rev-vdW-DF2 predicts that Ga6Se5S (space group Cm, No. 8) has an effective mass of electrons of 0.11 m₀.

B3LYP predicts that macedonite (lead(II) titanate) ((001) biaxial strain, ε = +1%) has a theoretical direct band gap of 3.590 eV.

r²SCAN gives AlGa5N6 (space group P3m1, No. 156) ((0001) biaxial strain, ε = -1.5%) a mean atomic volume of 11.0 Å³ per atom.

PET-MAD-S 1.6+D3(BJ) (machine-learned potential) gives GaInPAs (space group Pm, No. 6) ((100) biaxial strain, ε = +1.2%) an energy relative to the unstrained structure of 2.006 meV atom⁻¹ and a mean in-plane stress σ∥ (positive = tensile) of 1.112 GPa.

GW (G0W0 from PBE) predicts that Pt2Ti2SiGe (space group P-4m2, No. 115) ((001) biaxial strain, ε = +1.6%) has a theoretical direct band gap of 1.188 eV.

LAK gives AlGaInP3 (space group P3m1, No. 156) a hole effective mass (harmonic mean over directions) of 0.329 m₀.

r2SCAN+rVV10 gives AlB2N3 (space group Fmm2, No. 42) a mean atomic volume of 10.0 Å³ per atom.

SCAN gives 1T-platinum ditelluride a near-Fermi-level density of states (DOS, window half-width ≈ 0.2 eV) of 0.395 states/eV per atom and an avg. Fermi velocity vF of 6.049 10⁵ m/s.